At the HISS+SOC level, Ba₄Li₃AgP₄ [Imm2] shows a computed E_gap of 1.64 eV.

In experiments on unstrained HgTe (F-43m), the band gap is 0.0 eV (300 K). At the HSE06 level, HgTe [P3₂21] (+1% (112̄0) biaxial strain) shows a computed E_gap of 1.44 eV.

According to r²SCAN, NbRhGe [F-43m] (+1% uniaxial strain along [110]) has a computed E_gap of 0.85 eV.

According to PBEsol+DMFT, SrMn₂P₂ [Fmmm] has a computed E_gap of 0.00 eV.

At the DD-RSH-CAM level, InGaAl2N4 [C2/m] (at 2.5 GPa) shows a computed E_gap of 3.94 eV.

At the HSE03 level, Y₄RuNi [I422] shows a computed E_gap of 0.00 eV.

Experiment gives AuCu3 (Fm-3m) a band gap of 0 eV (a metal, no gap). At the SCAN level, AuCu₃ [Pmmm] shows a computed E_gap of 0.00 eV.

At the HSE06 level, BaNiO₃ [P6₃mc] shows a computed E_gap of 3.22 eV.

At the HISS level, RuPt [P4/mmm] shows a computed E_gap of 0.00 eV.

According to PBEsol, PtAuAg₂ [R3m] has a computed E_gap of 0.00 eV.

According to revM11, In₃Al₃Sb₂As₄ [P3m1] (at 4 GPa) has a computed E_gap of 5.33 eV.

According to HSE06, AgCuAl2Te4 [I-4] (+2% biaxial strain in the (100) plane) has a computed E_gap of 1.93 eV.

At the PBEsol+DMFT level, HfZrNiSi₃ [Amm2] shows a computed E_gap of 0.00 eV.

In the lab, unstrained GaN (zinc blende, F-43m) shows a band gap of 3.28 eV (direct). According to PBEsol+D3(BJ), zincblende GaN (-1.2% (110) biaxial strain) has a computed E_gap of 1.85 eV.

At the AM05 level, AgGeSiP₃ [P1] shows a computed E_gap of 0.00 eV.

According to PBEsol, NbCu₅ [Cmmm] has a computed E_gap of 0.00 eV.

According to HSE06, MgZr₃ [Pm3̄m] has a computed E_gap of 0.00 eV.

According to HSE12s, BaRh₂Sn [R3̄m] (uniaxial [0001] strain of -0.75%) has a computed E_gap of 0.00 eV.

At the optB86b-vdW level, fluorite-type PtSn2 [Fm-3m] (+2% biaxial strain in the (111) plane) shows a computed E_gap of 0.00 eV.

According to HISS, Pt₂AgCu₃ [P4/mmm] has a computed E_gap of 0.00 eV.

At the PBEsol level, BaCaCdAg [Amm2] shows a computed E_gap of 0.00 eV.

At the DD-RSH-CAM level, CuInSiTe₄ [I4̄] shows a computed E_gap of 1.94 eV.

According to HSEsol, Al₃NAs₂ [I4̄m2] (at 4 GPa) has a computed E_gap of 1.04 eV.

According to r²SCAN, WMoSi2C4 [P3m1] (-1% uniaxial strain along [0001]) has a computed E_gap of 0.00 eV.